Ag5BiO4 in P21/c, (010) surface, ending in half a plane of Ag over O, from the bulk band edges by DFT (r2SCAN) → ionization potential 4.83 eV
C8H4O4Sn in C2, (20-1) surface, ending in H (out of HC) over HO (out of HCO), C, C (out of HCO), C (out of HC) and C, from the bulk band edges by hybrid DFT (HSE06) → ionization potential 6.68 eV
(111)-oriented alpha-Li2O surface, Li termination above O, from the bulk band edges by hybrid DFT (HSE06) → ionization potential 4.78 eV
RbZn2(HPO4)(PO4) in P-1, No. 2, (010) surface, H termination above ZnO2, from the bulk band edges by DFT (r2SCAN) → ionization potential 6.52 eV
(110)-oriented Ba2Cu2O5 surface in Pna21, No. 33, O (out of BaO) termination above Cu, Ba, half a layer of O, Ba (out of BaO) and BaO, from the bulk band edges by hybrid DFT (HSE06) → ionization potential 4.78 eV
(100)-oriented Dy4B4O11F2 surface in C2/c, No. 15, O termination above Dy, from the bulk band edges by DFT (r2SCAN) (remark: 4f levels left out) → ionization potential 6.77 eV
(10-11)-oriented BaSrSeS surface in R3m, No. 160, half a layer of Ba termination above Se, from the bulk band edges by hybrid DFT (HSE06) → ionization potential 4.38 eV
(110)-oriented Sr2MnTe2F2 surface in P-4m2, No. 115, Sr2Te2 termination above MnF2, from the bulk band edges by DFT (r2SCAN) → ionization potential 4.81 eV